| crystal | symmetry | case | functional | remark | result |
|---|---|---|---|---|---|
| hexagonal CSi | P6$_3$mc, No. 186 | Be_Si at the C-core 30° Shockley partial in the basal plane, 4H polytype, Burgers vector 1/3⟨1-100⟩, line along ⟨11-20⟩, glide plane (0001), core structure: glide set, with its core atoms paired along the line, one defect per 12.3 Å of line | dielectric-dependent r²SCAN hybrid on r²SCAN geometries | the same calculation in r2SCAN missed its lab check in Si | binding energy to the dislocation (positive if they attract, Fermi level at mid-gap, charge -1 at the core and -2 in the bulk) 0.58 eV |
| monoclinic (P21/c) Hf$_{0.5}$Zr$_{0.5}$O$_2$ where Sc occupies 3.12% of the cation sites and F occupies 1.56% of the anion sites | - | σ = 0, single SQS configuration, Zr$_{16}$Hf$_{15}$ScO$_{63}$F | HSE06 on r²SCAN+rVV10 geometries | not checked against measurements | theoretical band gap (counting any defect levels) 5.4 eV |
| C on Si's site near the interface of Al2O3 on 4H-SiC(0001) | - | 0.6 Å into the 4H-SiC from interface 2, the C face, (000-1), of 4H-SiC against Al2O3, at a site bonded to 4 C | HISS | one site in one model; includes a wider rearrangement of the stack; not converged with the cell's size; the same calculation in HSE06 missed its lab check | transition level above valence band of 4H-SiC (-1/-2) 3.00 eV |
| Cu | Fm-3m | ordered alloy with As on 1 of 16 Cu sites, neutral Cu15As cell of symmetry Im-3m, in tension along [110], other stresses relaxed | r²SCAN | - | transverse strain (along [001], at 1% tensile strain) -0.8 %; transverse strain (along [001], at 2.5% tensile strain) -2.1 %; transverse strain (along [001], at 5% tensile strain) -4.4 %; transverse strain (along [001], at 6.2% tensile strain) -5.7 %; transverse strain (along [001], at 7.5% tensile strain) -7.0 %; transverse strain (along [001], at 8.8% tensile strain) -8.4 % |
| Si(110), with one H on each top Si atom | - | ordered monolayer of the alkyne C20H38 (Si-H* + R-C≡CH → Si-CH=CHR*, R = octadecyl) | BEEF-vdW on rev-vdW-DF2 geometries | not checked against measurements; a small difference, which magnifies errors | reaction energy per added molecule (on going from 3.19 to 4.79 per nm², negative if favourable) -2.4 eV |
| hexagonal Ru | P6$_3$/mmc, No. 194 | adsorbed Br* on the (0001) facet, stepped (01$\bar{1}$9), unreconstructed, step type: A (close-packed, square microfacet), step sequence: alternating A/B, avg. terrace width: 10.5 Å, Br line density: 1 per 8.1 Å of step, Br site: step, bonded neighbors: 2 Ru (step edge) | GGA-PBEsol | not checked against measurements | energy relative to its best terrace site -0.16 eV |
| reaction in water of the H$_2$F$_3$⁻ anion with the silicon nitride model compound Si(NHSiH$_3$)$_2$(NH$_2$)-NH$_2$ to break the Si–N bond | - | associative pathway, 3 additional explicit waters, etchant concentration 1 mol/L | ωB97M-V/SMD//B3LYP-D4 | this method missed its lab check | Gibbs energy of the reactant complex relative to the separated reactants (25 °C) -0.9 kJ/mol; Gibbs energy of the first transition state relative to the separated reactants (Si-F forms, 25 °C) 9.8 kJ/mol; Gibbs energy of the intermediate relative to the separated reactants (adduct, 25 °C) -47.6 kJ/mol; Gibbs energy of the second transition state relative to the separated reactants (Si-N breaks, 25 °C) -25.2 kJ/mol; Gibbs energy of the product complex relative to the separated reactants (25 °C) -94.5 kJ/mol |
| bare InAs(110) surface | - | reaction As(CH3)3(g) → As(CH3)2* + CH3* (dissociative adsorption; As(CH3)2 goes to the As atom and CH3 to the In atom) at two bonded surface atoms (bare In and bare As), surface supercell of 1.57 nm² | transition-state theory on RPBE//r²SCAN+rVV10 | r2SCAN+rVV10 missed its lab check on barriers; a lower path may exist | log10 of the rate of crossing the barrier in s⁻¹ (from the gas at 1 Torr, per free site, 400 °C) -14.7; log10 of the rate of crossing the barrier in s⁻¹ (from the gas at 1 Torr, per free site, 550 °C) -11.6; log10 of the rate of crossing the barrier in s⁻¹ (from the gas at 1 Torr, per free site, 700 °C) -9.5 |
| dried amorphous SiO2, with strained, exposed Si and 1.4 free OH per nm² | - | reaction O-H* + InMe3 → O-InMe2* + CH4 (first ligand exchange), simulation cell of area 1.45 nm² | transition-state theory on rev-vdW-DF2//r²SCAN+rVV10 | r2SCAN+rVV10 missed its lab check on barriers; one patch of a glass that a learned potential made | log10 of the rate of crossing the barrier in s⁻¹ (from the gas at 1 Torr, per free site, 200 °C) 4.0; log10 of the rate of crossing the barrier in s⁻¹ (from the gas at 1 Torr, per free site, 300 °C) 3.4; log10 of the rate of crossing the barrier in s⁻¹ (from the gas at 1 Torr, per free site, 400 °C) 3.0 |
| gaseous CrCl4 | - | name: chromium tetrachloride | binary-encounter-Bethe (BEB) theory on G0W0 levels//ωB97X-D3(BJ) | not checked against measurements | total electron-impact ionization cross section at 12 eV 0.0847 Å²; total electron-impact ionization cross section at 15 eV 1.92 Å²; total electron-impact ionization cross section at 20 eV 5.98 Å²; total electron-impact ionization cross section at 30 eV 11.2 Å²; total electron-impact ionization cross section at 50 eV 15.5 Å²; total electron-impact ionization cross section at 70 eV 16.4 Å² |
| a single Ti adatom at a close-packed step of Al(100) | - | - | r²SCAN+rVV10 | this method missed its lab check on metal adatoms; one such structure, met by chance | adsorption energy from the free atom, once it has entered or rearranged the surface -4.933 eV |
| In_i point defect near the interface of a-HfO$_2$ on a-In$_3$GaZn$_2$O$_8$ | - | 1.0 Å into the amorphous HfO2 from interface 1, bonded to 4 O at charge +3, bonded to 1 In + 3 O at charge +1 | HISS | one site in one model; a metastable level in HSE06; includes a wider rearrangement of the stack; not converged with the cell's size; the same calculation in HSE06 missed its lab check | transition level above valence band of amorphous In3GaZn2O8 (+3/+2) 2.74 eV; transition level above valence band of amorphous In3GaZn2O8 (+2/+1) 1.82 eV |